[HSE06] hafnium zirconate (HfZrO4) in Pc, strontium on the hafnium site next to interstitial hydrogen, polar orthorhombic phase, Hf and Zr in alternate (001) planes, charge 0, spin 1/2, about C1 symmetry, nucleus: O with 1 O at 2.08 Å, 1 Hf at 2.09 Å, 1 Zr at 2.10 Å and 1 Sr at 2.32 Å, with the most spin (remark: this charge is never the stable one): isotropic ¹⁷O hyperfine coupling a = -56.6 MHz, axial ¹⁷O hyperfine coupling b (A∥ = a + 2b) = -96.7 MHz, quadrupole coupling eQVzz/h of ¹⁷O = -9.97 MHz, field-gradient asymmetry η = 0.37, net spin on the atom (in its Voronoi cell) = 0.598 electrons, net s spin on the atom (in its PAW sphere) = 0.011 electrons
[rev-vdW-DF2] Hf/N-terminated HfN(100) with adsorbed CHCC: shortest bond from adsorbate C to surface Hf = 2.22 Å, longest C-C bond length within the adsorbate = 1.37 Å, C-H bond length within the adsorbate = 1.10 Å
[HSE06 on r2SCAN geometries] amorphous In-Ga oxide (In:Ga = 3:1), O atom (bonded to 4 In; 2.61 Å from the defect) at two interstitial H from a split H2 (charge 0; as one H on metal and a hydroxyl; the metals nearest to either H are In at 1.9 Å, In at 2.4 Å, Ga at 2.4 Å, In at 2.5 Å and In at 2.9 Å) (remark: such values missed their lab check; a learned potential made the glass): quadrupole coupling C_Q of ¹⁷O = -1.68 MHz
[transition-state theory on r2SCAN+rVV10] bare HfO2(-111) in the monoclinic phase, reaction WCl5 → WCl4* + Cl* (dissociative adsorption), surface supercell of 1.31 nm² (remark: this method missed its lab check on barriers): log10 of the rate constant of crossing the barrier in s⁻¹ (from the adsorbed state, 100 °C) = 6.9, log10 of the rate constant of crossing the barrier in s⁻¹ (from the adsorbed state, 200 °C) = 8.1, log10 of the rate constant of crossing the barrier in s⁻¹ (from the adsorbed state, 300 °C) = 8.8, log10 of the rate constant of crossing the barrier in s⁻¹ (from the adsorbed state, 400 °C) = 9.4
[rev-vdW-DF2//r2SCAN+rVV10] InP(110) (clean surface), reaction H2O(g) → OH* + H* (dissociative adsorption; OH goes to the In atom and H to the P atom) at two bonded surface atoms (bare In and bare P), simulation cell of area 1.47 nm² (remark: not checked against measurements): adsorption energy before reaction (negative if bound) = -0.85 eV, reaction energy (from the separated reactants to the product) = 0.37 eV, reaction energy (from the separated reactants to the product, at the best site found) = -0.36 eV
[transition-state theory with Eckart tunneling on r2SCAN-D4//ωB97X-D3(BJ)] the gas-phase silylation Co(EtCp)2 + SiH4 → Co(EtCp)(SiH3) + EtCpH, EtCpH: 1-ethylcyclopentadiene (remark: not checked against measurements; part of the path wasn't followed, so the barrier may be higher; needs a change of spin, so may be far slower): log10 of the rate constant in cm³ molecule⁻¹ s⁻¹ (100 °C, doublet path, high-pressure limit) = -30.6, log10 of the rate constant in cm³ molecule⁻¹ s⁻¹ (200 °C, doublet path, high-pressure limit) = -25.4, log10 of the rate constant in cm³ molecule⁻¹ s⁻¹ (300 °C, doublet path, high-pressure limit) = -22.9, log10 of the rate constant in cm³ molecule⁻¹ s⁻¹ (400 °C, doublet path, high-pressure limit) = -21.5
[PBEsol] cation-deficient wurtzite Zn0.67Mg0.33O with 2.08% of cation sites vacant to compensate Sc on 4.17% of cation sites, no applied stress, one quasirandom Zn29Mg16Sc2O48 supercell, single-domain homogeneous reversal by way of the h-BN-type structure (remark: the same calculation in r2SCAN+rVV10 missed its lab check; real films switch at far lower fields): intrinsic coercive field from the path's steepest slope (forward) = 8.2 MV/cm, intrinsic coercive field from the path's steepest slope (backward) = 6.6 MV/cm
[PBEsol ΔSCF on r2SCAN+rVV10 geometries] pristine aluminum (111) substrate, C atom (bonded to H and 2 C; one of 2 alike) of intact adsorbed CoCp(CO)2, adsorbate coverage of 0.91 per nm² (remark: not checked against measurements; partly dissociated, with a bond stretched by over 18%): core-level C 1s binding-energy shift (relative to C bonded to H, 2 C and Co in gaseous CoCp(CO)2, after adding the adsorbate-free surface's work function) = -3.02 eV
[r2SCAN ΔSCF on r2SCAN+rVV10 geometries] hydroxylated hexagonal La2O3(0001), with 10.0 OH per nm², C atom (bonded to H and 2 C, and to La of the surface) of intact adsorbed acetylacetone (enol), coverage 0.83 per nm² (remark: not checked against measurements; one of several forms of this termination; the surface is metastable, as it has a lower form; at best metastable, as a reacted form is lower; a bond of the surface opens): initial-state part of the C 1s shift (relative to C bonded to H and 2 C in gaseous Hacac) = -1.35 eV
[PBEsol on r2SCAN geometries] cubic ruthenium monosilicide (RuSi) in Pm-3m, V dissolved, chemical potentials bounded by the elemental phases or spontaneous vacancy formation, competing compounds not considered (remark: the same calculation in r2SCAN missed its lab check; the lone guest isn't fully relaxed; a moment differs between the k-meshes; this route is in doubt): equilibrium activation energy of diffusion by Si vacancies, from its most stable site (Ru-rich) = 3.77 eV, equilibrium activation energy of diffusion by Si vacancies, from its most stable site (Si-rich) = 5.94 eV
[HSE06 (partly with r2SCAN force constants) + T-matrix and Boltzmann transport] diamond cubic elemental silicon in Fd-3m, substitutional barium atom, +1 charge state, 1 unpaired spin, Ba displaced from the lattice site on relaxation, without phonon-carrier scattering (remark: the same calculation in r2SCAN missed its lab check on dopants that give free carriers; leaves out scattering by the defect's spin or reorientation; rough, as it's largely extrapolated to long waves; from a small supercell, whose images affect the defect strongly; rough, as an atom is too loosely held to be harmonic): lattice thermal conductivity at 300 K (1e21 defects/cm³) = 8.28 W/(m K)
[BEEF-vdW on rev-vdW-DF2 geometries] uncoated TiC(100) substrate, ordered monolayer of the thiol C10H5F17S (R-SH → RS* + ½ H2, R = 1H,1H,2H,2H-perfluorodecyl) (remark: this kind of calculation missed its lab check): packing density with the lowest energy per molecule (out of 2.68, 3.06 and 3.57) = 2.68 molecules/nm²
[PBEsol on r2SCAN+rVV10 geometries] a free-standing (-111) film of 6 cation layers cut from monoclinic (P21/c) Hf0.5Zr0.5O2, Hf and Zr in alternate planes, bare, doped with 1 Ca for Hf and 1 O vacancy per 44 Å² cell, dopants in the middle layers (remark: not checked against measurements): solution energy (taking up rock-salt CaO and giving off monoclinic HfO2) = 1.414 eV per Ca, magnitude of the change on doping in the vacuum-level step = 0.11 eV
[r2SCAN+rVV10] Ge(100)-(2×1), with one H on each dimer atom, etch step (*Ge)2(*GeH)GeH + HF(g) → (*Ge)2GeHF + *GeH2 (HF breaking the Ge-Ge dimer bond), 1.28 nm² cell: zero-point correction to the activation barrier (from the adsorbed state) = -0.05 eV
[LAK on r2SCAN geometries] amorphous Ga-Zn-O with Ga:Zn = 1:5, Zn atom (neighbours O at 1.88, 1.99 and 2.01 Å; nearest metal Ga at 2.70 Å; 1.94 Å from the defect) at an O vacancy with one H 3.4 Å away (charge 0; as H on metal; the missing O was bonded to 1 Ga and 3 Zn; the metals nearest to the vacant site are Ga at 1.6 Å, Zn at 1.9 Å, Zn at 2.4 Å, Zn at 2.5 Å and Zn at 3.3 Å) (remark: a learned potential made the glass; the structure isn't a minimum in HSE06; this form is never the stable one in HSE06): net s spin on the atom (in its PAW sphere) = 0.030 electrons, net p spin on the atom (in its PAW sphere) = 0.048 electrons, net d spin on the atom (in its PAW sphere) = 0.016 electrons
[r2SCAN] amorphous In-Ga-Zn-O (In:Ga:Zn = 5:1:6), Zn atom (bonded to 5 O; 3.95 Å from the defect) at an O vacancy holding one H (charge -1; as H on metal; the missing O was bonded to 1 In, 1 Ga and 2 Zn; nearest metals Ga at 1.5 Å, Zn at 1.9 Å, In at 2.0 Å, Zn at 2.7 Å and Zn at 2.8 Å) (remark: not checked against measurements; a learned potential made the glass; it may ionize in a larger cell; metals trap two of the electrons, and in HSE06 such forms are almost never as stable as charge +1; without the cell's charged background, about 0.2 eV higher per unit of positive charge; with the core hole its sign may differ): initial-state Zn 1s binding-energy shift (relative to its element's mean in the defect-free film) = 0.25 eV, initial-state Zn 1s binding-energy shift (relative to the same atom without the defect) = -0.05 eV
[r2SCAN] beta-trisilicon tetranitride, aluminum on the silicon site next to titanium on the silicon site, q = -1 (remark: such values missed their lab check): initial-state N 1s binding-energy shift from the perfect crystal (one atom 2.9 Å from the defect's centre) = -1.34 eV, initial-state N 1s binding-energy shift from the perfect crystal (one atom 3.0 Å from the defect's centre) = -1.36 eV, initial-state N 1s binding-energy shift from the perfect crystal (one atom 3.1 Å from the defect's centre) = -0.88 eV, initial-state Si 2p binding-energy shift from the perfect crystal (one atom 3.6 Å from the defect's centre) = -0.69 eV, initial-state Si 2p binding-energy shift from the perfect crystal (one atom 3.9 Å from the defect's centre, the lower in value of 2 sorts there) = -0.73 eV, initial-state Si 2p binding-energy shift from the perfect crystal (one atom 3.9 Å from the defect's centre, the higher in value of 2 sorts there) = -0.53 eV
[r2SCAN] amorphous In-Ga-Zn-O (In:Ga:Zn = 1:4:1), Zn atom (bonded to 5 O; to 4 O without the defect; 2.47 Å from the defect) at interstitial H (charge -1; as a hydroxyl; nearest metals Ga at 2.5 Å, Zn at 2.5 Å, Ga at 2.5 Å, Ga at 2.5 Å and Ga at 2.7 Å) (remark: not checked against measurements; a learned potential made the glass; metals trap two of the electrons, and in HSE06 such forms are almost never as stable as charge +1; includes a lasting rearrangement of the glass; without the cell's charged background, about 0.2 eV higher per unit of positive charge; with the core hole its sign may differ): initial-state Zn 1s binding-energy shift (relative to its element's mean in the defect-free film) = -0.39 eV, initial-state Zn 1s binding-energy shift (relative to the same atom without the defect) = -0.27 eV
[r2SCAN] defect complex of N_O and F near the interface of amorphous HfO2 on amorphous In2O3, 5.5 Å deep in a-In2O3, measured from interface 1 (remark: one site in one model; one charge is only metastable; includes a wider rearrangement of the stack; an unsure charge correction; its depth differs with its charge; the same calculation in HSE06 missed its lab check): transition level above valence band of amorphous In2O3 (+6/+5) = 2.19 eV
[rev-vdW-DF2] decomposition step of surface-bound cyclic C(CHCH2)CHCHCHCH to cyclic C(CHCH)CHCHCHCH plus adsorbed H on Rh(100): C-H distance in the transition state (breaking bond) = 1.62 Å, magnitude of the transition state's imaginary frequency (rigid slab) = 786 cm-1, net Bader charge on the adsorbate in the transition state = -0.37 e, zero-point correction to the forward barrier = -0.15 eV
[LAK with a full core hole on r2SCAN geometries] low-density amorphous structure of InGaZnO4 at 5.53 grams per cubic centimetre, O atom (neighbours Ga at 1.84 Å (which has 4 O), Zn at 1.98 Å (4 O), Zn at 1.99 Å (4 O), In at 2.28 Å (6 O)), defect-free, melt-quenched sample 8, broadened by 1 eV, energy scale aligned to the experimental peak of ZnO (remark: such values missed their lab check; a learned potential made the glass): onset of the O K-edge absorption (where the cross-section reaches 0.25 Mb) = 532.29 eV, centroid of the O K-edge absorption (over 528 to 548 eV) = 538.53 eV, peak energy of the O K-edge absorption (1st of 3 peaks) = 534.4 eV, peak energy of the O K-edge absorption (2nd of 3 peaks) = 538.4 eV, peak energy of the O K-edge absorption (3rd of 3 peaks) = 543.8 eV
[ωB97M-V/SMD//B3LYP-D4] Cd-Te bond breaking by H3PO4(aq) in CdTe modeled as a Cd(OH)(H2O)2-TeH cluster, plus 3 explicit H2O, etchant conc. 1 M, proceeding directly with no adduct on a path other than the lowest found (remark: this method missed its lab check; the metal has fewer neighbors than in many solids, so may react far more easily than its film; the metal may hold too few waters; ωB97M-V's barriers on metals are below measured ones): Gibbs energy barrier at 25 °C (largest rise from the reactants or any minimum reached first) = 55.9 kJ/mol
[LAK on r2SCAN geometries] amorphous In-Ga-Zn oxide (In:Ga:Zn = 1:3:6), O vacancy holding one H (charge 0; as H on metal; the missing O was bonded to 2 Ga and 1 Zn; nearest metals Ga at 1.7 Å, Zn at 2.0 Å, Ga at 2.3 Å, Zn at 3.2 Å and Ga at 3.3 Å) (remark: not checked against measurements; a learned potential made the glass; this form is never the stable one in HSE06): standard deviation of the whole ESR pattern from In, Ga and H hyperfine splittings = 26.7 mT, standard deviation of the whole ESR pattern from In, Ga and H hyperfine splittings (without the nucleus that adds most) = 9.1 mT, participation ratio of the spin (as a share of a cell of about 150 atoms) = 0.051
[rev-vdW-DF2] pristine (110) facet of Mo, ordered monolayer of the thiol C6HF5S (R-SH → RS* + ½ H2, R = pentafluorophenyl), coverage 2.86 molecules nm⁻², 1 per surface cell (remark: this kind of calculation missed its lab check; such changes were mostly too negative; a packing with broken molecules is lower, so the layer may not last): change in work function on coating = 0.09 eV
[rev-vdW-DF2] reaction SiHCl3* → SiHCl2* + Cl* on Si-terminated MnP-type RhSi(011) (axes b < a < c) precovered with 3.8 PF3 per nm², A = 1.58 nm² (remark: this method missed its lab check on clean surfaces' barriers): activation barrier from the adsorbed reactant = 1.35 eV, energy of the transition state relative to the gas-phase reactant = 0.96 eV
[r2SCAN on r2SCAN+rVV10 geometries] free-standing (001) slab of antipolar orthorhombic (Pbca) Hf0.5Zr0.5O2 with 6 cation layers, indexed on a 10.0 × 5.2 × 5.1 Å cell, Hf and Zr in alternate planes, bare, doped with 1 Ge for Hf per 53 Å² cell, dopants in the outermost cation layer (remark: the same calculation in r2SCAN+rVV10 missed its lab check): segregation energy from the film's middle (negative if favorable) = -1.281 eV per Ge
[LAK on r2SCAN geometries] amorphous In-Ga-O with In:Ga = 1:5, hydroxyl's H at an O vacancy holding two H (charge +2) (remark: such values missed their lab check, which had only other elements; a learned potential made the glass; some sites include a lasting rearrangement of the glass): size of the quadrupole coupling C_Q of ²H (mean over 9 sites) = 0.216 MHz, size of the quadrupole coupling C_Q of ²H (lowest of 9 sites) = 0.163 MHz, size of the quadrupole coupling C_Q of ²H (highest of 9 sites) = 0.289 MHz, scatter (1σ) of the size of the quadrupole coupling C_Q of ²H (over 9 sites) = 0.041 MHz
[PBE0-D3(BJ)//ωB97X-D3(BJ)] gas-phase dissociation Mg(iPr)2 → Mg(iPr) + iPr (remark: not checked against measurements): bond dissociation energy at 0 K = 1.85 eV
[ωB97M-V/SMD//B3LYP-D4 with no outer waters] [Cu(H3SiO4)2]⁻ in aqueous solution, linear, singlet, ligand bound by 2 O, protonated at O ×6; ligand, in any protonation state: silicate: HOMO energy = -8.728 eV, LUMO energy (may be a diffuse state) = 0.544 eV, continuum solvation energy = -297.4 kJ/mol, dipole moment (about the center of mass) = 5.31 D
[r2SCAN+rVV10] 4-atom Nb cluster on TiN(111) terminated by a complete NH layer at the positions of the next N layer, lowest in energy among the heaped or upright isomers (remark: an idealized termination): shortest Nb-Nb distance within the cluster = 2.63 Å, shortest distance to a surface N atom = 2.08 Å, net Bader charge on the cluster = 2.84 e, net Hirshfeld spin moment on the cluster = 1.7 μB, adhesion energy against the free cluster frozen in this shape (positive if bound) = 8.70 eV
[RPBE//rev-vdW-DF2] CH3CHCHN(CH3)CH3 on Al-terminated Ni2Al3(10-11) (remark: the same calculation in rev-vdW-DF2 missed its lab check): adsorption energy (negative if bound) = -0.93 eV, formation energy (against CH4(g), NH3(g) and H2(g)) = 4.85 eV
[r2SCAN] hexagonal carborundum (SiC) in P63mc, O in an interstitial site at the C core of the sessile vacancy-type Frank partial, 4H polytype, b = 1/4[0001], u = ⟨11-20⟩, stacking-fault plane (0001), lowest-energy core model found, linear defect density 1 per 12.3 Å: distance from O to its nearest atom (at the core, charge +1) = 1.61 Å, Löwdin charge of O (at the core, charge +1) = -0.79 e, Hirshfeld moment of O (at the core, charge +1) = 0.01 μB, distance of its best site from the core's centre (charge +1) = 2.2 Å, excess Voronoi volume of its best site in the clean core (charge +1) = 3.4 %